Calculated properties

crystal; case; functional; remark; excess stress per face perpendicular to the cell's 5.06 Å edge (positive if tensile) [N/m]
a free-standing (112) film of 6 cation layers cut from tetragonal (P42/nmc) Hf0.5Zr0.5O2; indexed on a 3.6 × 3.6 × 5.2 Å cell, Hf and Zr in alternate planes, bare; r2SCAN+rVV10; "not checked against measurements; the film left that phase as it relaxed, and what it became depends on the search"; -0.05